Simulation summary

TS3 for Si–N cleavage in SiF3-NHSiH3 (Si3N4 cluster model) by H3PO4 in water, 4 further explicit waters, etchant at 1 mol/L, associative path; at this point: Si-O forms by ωB97M-V/SMD//B3LYP-D4 => Si-N Wiberg bond order (bond to the leaving group) 0.48, intrinsic atomic orbital charge on the central Si 2.00 e, intrinsic atomic orbital charge on the leaving N -0.95 e, Si-O Wiberg bond order (forming bond) 0.07
the fourth intermediate in the aqueous cleavage of the Si-N bond of Si(NH2)2(OH)-NH2 (a cluster model of silicon nitride) by F⁻, 3 further explicit waters, etchant at 1 mol/L, associative path; at this point: adduct by ωB97M-V/SMD//B3LYP-D4 => Si-N Wiberg bond order (bond to the leaving group) 0.69, intrinsic atomic orbital charge on the central Si 1.78 e, intrinsic atomic orbital charge on the leaving N -1.02 e, Si-F Wiberg bond order (new bond) 0.47
transition state of the first step of aqueous silicon–nitrogen bond cleavage by H2PO4⁻ in the silicon nitride model compound Si(NHSiH3)(OH)2–NHSiH3, 3 further explicit waters, etchant at 1 mol/L, associative path; at this point: Si-O forms by ωB97M-V/SMD//B3LYP-D4 => Si-N Wiberg bond order (bond to the leaving group) 0.54, intrinsic atomic orbital charge on the central Si 1.83 e, intrinsic atomic orbital charge on the leaving N -0.97 e, Si-O Wiberg bond order (forming bond) 0.16
second intermediate in the aqueous cleavage of the Si-N bond of Si(NH2)F2-NHSiH3 (a cluster model of silicon nitride) by OH⁻ with N(CH3)4⁺, 3 further explicit waters, etchant at 1 mol/L, its parts already together, associative path; at this point: adduct by ωB97M-V/SMD//B3LYP-D4 => Si-N Wiberg bond order (bond to the leaving group) 0.39, intrinsic atomic orbital charge on the central Si 1.89 e, intrinsic atomic orbital charge on the leaving N -0.96 e, Si-O Wiberg bond order (new bond) 0.77
second transition state in the aqueous cleavage of the Si-N bond of Si(OSiH3)3-NHSiH3 (a cluster model of silicon oxynitride) by H2F3⁻, 3 further explicit waters, etchant at 1 mol/L, associative path; at this point: H transfer by ωB97M-V/SMD//B3LYP-D4 => Si-N Wiberg bond order (bond to the leaving group) 0.62, intrinsic atomic orbital charge on the central Si 1.86 e, intrinsic atomic orbital charge on the leaving N -1.06 e
the fifth intermediate in the aqueous cleavage of the Si-N bond of Si(OSiH3)(NH2)2-NHSiH3 (a cluster model of silicon oxynitride) by two HF, 3 further explicit waters, etchant at 1 mol/L, its parts already together, associative path; at this point: adduct by ωB97M-V/SMD//B3LYP-D4 => Si-N Wiberg bond order (bond to the leaving group) 0.46, intrinsic atomic orbital charge on the central Si 1.81 e, intrinsic atomic orbital charge on the leaving N -0.94 e, Si-F Wiberg bond order (new bond) 0.48
silicon nitride cluster model SiF3-NHSiF3 in the second intermediate state of its H3PO4-facilitated Si–N hydrolysis in water, 3 further explicit waters, etchant at 1 mol/L, associative path; at this point: adduct by ωB97M-V/SMD//B3LYP-D4 => Si-N Wiberg bond order (bond to the leaving group) 0.58, intrinsic atomic orbital charge on the central Si 1.92 e, intrinsic atomic orbital charge on the leaving N -1.20 e
intermediate in the aqueous cleavage of the Si-N bond of Si(NH2)2(OH)-NHSiH3 (a cluster model of silicon nitride) by F⁻, no further explicit waters, etchant at 1 mol/L, associative path; at this point: adduct by ωB97M-V/SMD//B3LYP-D4 => Si-N Wiberg bond order (bond to the leaving group) 0.68, intrinsic atomic orbital charge on the central Si 1.77 e, intrinsic atomic orbital charge on the leaving N -1.19 e, Si-F Wiberg bond order (new bond) 0.40
the first transition state in the aqueous cleavage of the Si-N bond of SiF3-NHSiH3 (a cluster model of silicon nitride) by F⁻, 4 further explicit waters, etchant at 1 mol/L, associative path; at this point: Si-F forms by ωB97M-V/SMD//B3LYP-D4 => Si-N Wiberg bond order (bond to the leaving group) 0.87, intrinsic atomic orbital charge on the central Si 2.07 e, intrinsic atomic orbital charge on the leaving N -1.22 e
the second transition state in the aqueous cleavage of the Si-N bond of Si(OH)3-NHSi(NH2)3 (a cluster model of silicon nitride) by HF, 3 further explicit waters, etchant at 1 mol/L, associative path; at this point: Si-N breaks by ωB97M-V/SMD//B3LYP-D4 => Si-N Wiberg bond order (bond to the leaving group) 0.22, intrinsic atomic orbital charge on the central Si 1.93 e, intrinsic atomic orbital charge on the leaving N -0.98 e
TS2, aqueous hydrolysis of Si-N by water in the cluster SiF3-NHSiF3 (silicon nitride model), 3 further explicit waters, in pure water, associative path; at this point: H transfer by ωB97M-V/SMD//B3LYP-D4 => Si-N Wiberg bond order (bond to the leaving group) 0.71, intrinsic atomic orbital charge on the central Si 2.00 e, intrinsic atomic orbital charge on the leaving N -1.23 e
intermediate in the aqueous cleavage of the Si-N bond of Si(OH)2F-NHSiH3 (a cluster model of silicon nitride) by H3PO4 with H3O⁺, 3 further explicit waters, etchant at 1 mol/L, its parts already together, associative path; at this point: adduct by ωB97M-V/SMD//B3LYP-D4 => Si-N Wiberg bond order (bond to the leaving group) 0.53, intrinsic atomic orbital charge on the central Si 1.92 e, intrinsic atomic orbital charge on the leaving N -0.95 e
TS-4 in the aqueous H2PO4⁻ etching of silicon nitride, modelled as Si-N bond cleavage in the Si(NH2)F2-NHSiH3 cluster, 3 further explicit waters, etchant at 1 mol/L, associative path; at this point: 2 H transfers by ωB97M-V/SMD//B3LYP-D4 => Si-N Wiberg bond order (bond to the leaving group) 0.46, intrinsic atomic orbital charge on the central Si 1.88 e, intrinsic atomic orbital charge on the leaving N -0.93 e
first intermediate of Si-N bond cleavage by H2PO4⁻ in the silicon nitride cluster model Si(NH2)F2-NHSiH3 in aqueous solution, 3 further explicit waters, etchant at 1 mol/L, associative path; at this point: adduct by ωB97M-V/SMD//B3LYP-D4 => Si-N Wiberg bond order (bond to the leaving group) 0.79, intrinsic atomic orbital charge on the central Si 1.90 e, intrinsic atomic orbital charge on the leaving N -1.19 e, Si-O Wiberg bond order (new bond) 0.64
second intermediate in the aqueous cleavage of the Si-N bond of Si(NH2)2(OH)-NH2 (a cluster model of silicon nitride) by two HF, 3 further explicit waters, etchant at 1 mol/L, its parts already together, associative path; at this point: adduct by ωB97M-V/SMD//B3LYP-D4 => Si-N Wiberg bond order (bond to the leaving group) 0.45, intrinsic atomic orbital charge on the central Si 1.84 e, intrinsic atomic orbital charge on the leaving N -0.76 e, Si-F Wiberg bond order (new bond) 0.56
the second intermediate in the aqueous cleavage of the Si-N bond of Si(NHSiH3)F2-NHSiH3 (a cluster model of silicon nitride) by two HF, 3 further explicit waters, etchant at 1 mol/L, its parts already together, associative path; at this point: adduct by ωB97M-V/SMD//B3LYP-D4 => Si-N Wiberg bond order (bond to the leaving group) 0.54, intrinsic atomic orbital charge on the central Si 1.94 e, intrinsic atomic orbital charge on the leaving N -0.97 e